Calculated properties

Compound, Symmetry, System, Method, Remark, Result
Pb5Sc6, Ibam, "r2SCAN-relaxed structure, c < a < b", DFT-HSE06, -, mean Fermi velocity vF 2.88 ×10⁵ m/s
monoclinic HfO2, P21/c, "Ni on Hf's site, net spin 2 μB at charge -2 and 1 μB at charge -3", DD-r2SCAN, such values missed their lab check, Franck–Condon relaxation energy in charge state -2 after a vertical transition from charge state -3 1.65 eV
amorphous indium gallium zinc oxide with an atomic ratio of In:Ga:Zn = 1:1:2, -, "O atom (bonded to 2 In and 2 Zn; 3.28 Å from the defect) at an O vacancy (charge 0; the missing O was bonded to 1 Ga and 2 Zn; nearest metals Ga at 1.5 Å, Zn at 1.6 Å, Zn at 2.0 Å, Zn at 3.5 Å and Zn at 3.6 Å)", HSE06 on r2SCAN geometries, "such values missed their lab check; a learned potential made the glass; the sign means little, as η is near 1", ¹⁷O NMR quadrupolar coupling parameter C_Q -2.20 MHz
amorphous InGaZnO4 generated with a cooling rate of 3 K/ps, -, "O atom (bonded to 1 Ga and 2 Zn; to 1 In, 1 Ga and 2 Zn without the defect; 2.64 Å from the defect) at interstitial H (charge -1; as a hydroxyl; nearest metals Zn at 2.3 Å, Zn at 2.5 Å, In at 2.6 Å, In at 2.6 Å and Ga at 3.0 Å)", DFT-r2SCAN, "such values missed their lab check; a learned potential made the glass; it may ionize in a larger cell; metals trap two of the electrons, and in HSE06 such forms are almost never as stable as charge +1", ¹⁷O NMR quadrupolar coupling parameter C_Q -3.68 MHz; quadrupolar asymmetry parameter ηQ 0.74
bare β-Si3N4(0001), -, "O atom (in CH3O; bonded to C, and to Si of the surface) of reacted MeOH (split into CH3O (on Si) and H (on N)), coverage 0.67 per nm²", r2SCAN on r2SCAN+rVV10 geometries, "the surface is metastable, as it has a lower form; other products may be lower", ground-state q_Bader(O) -1.41 e; q_Bader(O) with the core hole (hole charge included) -0.79 e; Bader electron gain ΔN of the adsorbate in response to core ionization (overestimates the transferred charge) 0.19
the gas-phase reaction PH2(tBu) + HF → PH(tBu)F + H2, -, -, PBE0-D3(BJ), -, "absolute wavenumber of the transition state's imaginary normal mode 1130 1/cm; F···H separation in the TS structure for the bond undergoing scission 1.355 Å; P···H separation in the TS structure for the bond undergoing scission 1.769 Å; d‡(H···H), forming bond 0.871 Å; d(P-F) of the forming bond in the transition state 2.003 Å"
reaction Ru(dmpd)2(g) + 28 O3(g) → Ru(s) + 14 CO2(g) + 11 H2(g) + 28 O2(g), -, "dmpd: 2,4-dimethylpentadienyl", ωB97M(2) with measured sublimation enthalpies, the same calculation in ωB97M-V missed its lab check, heat of reaction at 298 K (ΔH) -108.98 eV
gaseous 1-ethylcyclopentadiene (EtCpH), -, "C atom (bonded to H and 2 C; C-C 1.35 to 1.50 Å), in the isolated-molecule limit", r2SCAN on r2SCAN+rVV10 geometries, -, ground-state q_Bader(C) 0.02 e; q_Bader(C) with the core hole (hole charge included) -1.17 e